{"compound": "Ba5Mn2O7", "space_group": "P-1", "method": "r²SCAN+U", "E_form [eV atom⁻¹]": -2.56}
{"compound": "SbXeF9", "space_group": "P1", "method": "r²SCAN+D4", "E_form [eV atom⁻¹]": -1.64}
{"compound": "TaRh3H", "space_group": "Pm-3m", "method": "r²SCAN", "E_form [eV atom⁻¹]": -0.51}
{"compound": "CuLiS4Zr2", "space_group": "P2/m", "method": "PBEsol", "E_form [eV atom⁻¹]": -1.37}
{"compound": "C15 EuRh2", "method": "r²SCAN", "E_form [eV atom⁻¹]": -0.50}
{"compound": "Cs5Pb8Pd2", "space_group": "Cmmm", "method": "r²SCAN+rVV10", "E_form [eV atom⁻¹]": -0.28}
{"compound": "AsEuLi", "space_group": "P-62m", "method": "PBE", "E_form [eV atom⁻¹]": -1.05}
{"compound": "BrS2", "space_group": "Pban", "method": "r²SCAN+D4", "E_form [eV atom⁻¹]": 0.03}
{"compound": "Cu3PdO4", "space_group": "P2/m", "method": "r²SCAN", "E_form [eV atom⁻¹]": -0.73}
{"compound": "As2Ba2Cd", "space_group": "Cmc21", "method": "r²SCAN+rVV10", "E_form [eV atom⁻¹]": -1.16}
{"compound": "AgCrP2Se6", "space_group": "Fdd2", "method": "PBE", "E_form [eV atom⁻¹]": -0.19}
{"compound": "Br4I2MoZr", "space_group": "C2/m", "method": "r²SCAN+U", "E_form [eV atom⁻¹]": -1.10}
{"compound": "F6NaSb", "space_group": "R-3", "method": "PBE", "E_form [eV atom⁻¹]": -2.50, "expt.": "F6NaSb (Fm-3m): formation enthalpy = -2.669 eV/atom (298 K)"}
{"compound": "Na3O13W4", "space_group": "I4/mmm", "system": "spin polarisation off", "method": "r²SCAN+U", "E_form [eV atom⁻¹]": -2.20}
{"compound": "BaBi6K", "space_group": "Fm-3m", "method": "r²SCAN", "E_form [eV atom⁻¹]": -0.32}
{"compound": "Li4O6TiZr", "space_group": "P2/c", "method": "r²SCAN", "E_form [eV atom⁻¹]": -2.90}
{"compound": "Cu3AcTc4O12", "space_group": "Im-3", "method": "r²SCAN", "E_form [eV atom⁻¹]": -1.66}
{"compound": "AsF6Rb", "space_group": "Fm-3m", "method": "r²SCAN+rVV10", "E_form [eV atom⁻¹]": -2.63}
{"compound": "Cs2PtP2", "space_group": "Cmcm", "method": "PBE", "E_form [eV atom⁻¹]": -0.57}
{"compound": "(PCl4)(ICl2)", "space_group": "P-421m", "method": "r²SCAN+D4", "E_form [eV atom⁻¹]": -0.69}
{"compound": "F6Mn2V", "space_group": "P42/mnm", "method": "r²SCAN+U+rVV10", "E_form [eV atom⁻¹]": -2.96}
{"compound": "CsHS", "space_group": "P4/nmm", "method": "r²SCAN", "E_form [eV atom⁻¹]": -0.92, "expt.": "CsHS (Pm-3m): formation enthalpy = -263 kJ/mol, or -0.909 eV/atom (298 K)"}
{"compound": "KO12Sb5Zn", "space_group": "C2/m", "method": "r²SCAN", "E_form [eV atom⁻¹]": -1.52}
{"compound": "Mn2O6Sb", "space_group": "P42/mnm", "method": "r²SCAN", "E_form [eV atom⁻¹]": -1.86}
{"compound": "La2MgZn2", "space_group": "P4/mbm", "system": "no spin", "method": "r²SCAN", "E_form [eV atom⁻¹]": -0.25}
{"compound": "As2Mn6Na5Sb4", "space_group": "Cm", "method": "r²SCAN", "E_form [eV atom⁻¹]": -0.49}
{"compound": "Pb2Pd3S2", "space_group": "Imma", "method": "r²SCAN", "E_form [eV atom⁻¹]": -0.46}
{"compound": "LaMn2TaO6", "space_group": "P21", "method": "r²SCAN+U", "E_form [eV atom⁻¹]": -2.93}
{"compound": "MnNa2P", "space_group": "P4/nmm", "method": "r²SCAN", "E_form [eV atom⁻¹]": -0.51}
{"compound": "KLu2NaO4", "space_group": "R-3m", "method": "r²SCANh", "E_form [eV atom⁻¹]": -3.04}
{"compound": "Co3Se2Te", "space_group": "Pmmn", "method": "r²SCAN", "E_form [eV atom⁻¹]": -0.15}
{"compound": "Sr3LaP3", "space_group": "Pm-3m", "method": "r²SCAN", "E_form [eV atom⁻¹]": -1.26}